Computed values

near-interface V_Al, Si3N4 on the polar faces of Al0.25Ga0.75N, 5.8 Å into the Al0.25Ga0.75N from interface 1, the metal face, (0001), of Al0.25Ga0.75N against Si3N4, site bonded to 4 N
functional: HISS
remark: one site in one model; the defect moves or rebonds away from this site; the same calculation in HSE06 missed its lab check
+4/+3 CTL relative to the Al0.25Ga0.75N VBM: 0.52 eV
+3/0 CTL relative to the Al0.25Ga0.75N VBM: 1.36 eV

substitutional Ga on the Si site near the interface of SiO2 on the polar faces of Al0.25Ga0.75N, 5.8 Å deep in a-SiO2 on N-face Al0.25Ga0.75N (000-1), interface 2, 4 O neighbours
functional: r²SCAN
remark: one site in one model; includes a wider rearrangement of the stack; involves a charge at which the stack's own anions bond to each other; not converged with the cell's size; the same calculation in HSE06 missed its lab check
+2/+1 CTL relative to the Al0.25Ga0.75N VBM: 0.07 eV

interstitial O in the near-interface region of the Al2O3/Al0.25Ga0.75N(0001) system, 4.8 Å into the Al0.25Ga0.75N from interface 1, the Ga face, (0001), of Al0.25Ga0.75N against Al2O3, bonded to 2 Al + 2 Ga at charge +2, bonded to 3 Al at charge -2
functional: HSE
remark: one site in one model; a metastable level; includes a wider rearrangement of the stack; the defect moves or rebonds away from this site; this method missed its lab check
+2/+1 CTL relative to the Al0.25Ga0.75N VBM: 1.43 eV
conduction band minimum of Al0.25Ga0.75N minus the (+2/+1) charge transition level: 2.29 eV
E_t − E_v (+2/+1), a-Al2O3: 1.64 eV
E_c − E(+2/+1), amorphous Al2O3: 3.80 eV
+1/0 CTL relative to the Al0.25Ga0.75N VBM: 0.96 eV
conduction band minimum of Al0.25Ga0.75N minus the (+1/0) charge transition level: 2.75 eV